Within AM05, Fe2NiZnC [P4/mmm, tetragonal] (on the lattice of Fe2NiZnN) is found to have a N(E) within ~0.2 eV of EF of 0.822 states/eV per atom, a spin polarization around the Fermi energy of -30.10 % and a maximum atom-resolved spin moment of 1.268 Bohr magnetons. Within LDA, Al8Pb [I4/mmm] is found to have a N(E) within ~0.2 eV of EF of 0.415 states/eV per atom. Within r2SCAN, Sr2ZrTaO6 [I4/m, tetragonal] is found to have a N(E) within ~0.2 eV of EF of 0.216 states/eV per atom. Within WC, Mo3Cu [Pm-3n, cubic] (on the lattice of Mo3Pt) is found to have a N(E) within ~0.2 eV of EF of 0.863 states/eV per atom. Within r2SCAN, ordered W0.4Mo0.6 [C2/m, monoclinic] is found to have a N(E) within ~0.2 eV of EF of 0.483 states/eV per atom. Hf2FeN [P6_3/mmc, hexagonal] was studied in rVV10, where its N(E) within ~0.2 eV of EF equals 0.427 states/eV per atom, its spin polarization around the Fermi energy equals 5.56 % and its maximum atom-resolved spin moment equals 1.271 Bohr magnetons. CaNi4Sb2 [R-3m] was studied in PBEsol, where its N(E) within ~0.2 eV of EF equals 0.600 states/eV per atom. Within BLYP, Y2AgCd [P4/mmm, tetragonal] (+3.6% biaxial strain in the (001) plane) is found to have a N(E) within ~0.2 eV of EF of 1.013 states/eV per atom, a Fermi velocity averaged over the Fermi surface of 2.885 10⁵ m/s and a direction-averaged in-plane stress σip (positive for tension) of 2.343 GPa. Within PBEsol, TiNi5 [Cmmm, orthorhombic] (-1.5% biaxial strain in the (001) plane) is found to have a N(E) within ~0.2 eV of EF of 0.992 states/eV per atom, an energy relative to the unstrained structure of 4.217 meV per atom and a direction-averaged in-plane stress σip (positive for tension) of -4.311 GPa. Pb3Ge2Sn [I-4m2, tetragonal] (-0.75% biaxial strain in the (001) plane) was studied in r2SCAN, where its N(E) within ~0.2 eV of EF equals 0.227 states/eV per atom, its energy relative to the unstrained structure equals 0.795 meV per atom and its direction-averaged in-plane stress σip (positive for tension) equals -0.374 GPa. Within LDA, C15 NbCo2 [Fd-3m] (-2.4% uniaxial strain along [111]) is found to have a N(E) within ~0.2 eV of EF of 1.569 states/eV per atom. Within HSE06, Zr4MnCu [P4/mmm, tetragonal] is found to have a N(E) within ~0.2 eV of EF of 0.504 states/eV per atom. Ti2Mo2Ru [I4/mmm, tetragonal] (+1.2% uniaxial strain along [100]) was studied in PBEsol, where its N(E) within ~0.2 eV of EF equals 0.485 states/eV per atom, its energy relative to the unstrained structure equals 2.163 meV per atom and its longitudinal stress in uniaxial tension (+) or compression (−) equals 4.313 GPa. Within r2SCAN-L, LuWO4 [Cmmm, orthorhombic] is found to have a N(E) within ~0.2 eV of EF of 0.445 states/eV per atom. ReRuFeAl [F-43m, cubic] was studied in PBEsol, where its N(E) within ~0.2 eV of EF equals 0.953 states/eV per atom, its Fermi velocity averaged over the Fermi surface equals 2.134 10⁵ m/s, its spin polarization around the Fermi energy equals 69.56 %, its Hill-averaged shear modulus GH equals 47.37 GPa, its E_VRH equals 134.0 GPa and its C11 equals 274.8 GPa. iron(II) telluride [P6_3/mmc, hexagonal] was studied in PBEsol, where its N(E) within ~0.2 eV of EF equals 0.845 states/eV per atom, its Fermi velocity averaged over the Fermi surface equals 3.462 10⁵ m/s, its spin polarization around the Fermi energy equals -6.06 % and its maximum atom-resolved spin moment equals 1.488 Bohr magnetons. In experiments on FeTe (P4/nmm), the ordered moment is 2 μB (for Fe, approximate, slightly off-stoichiometric).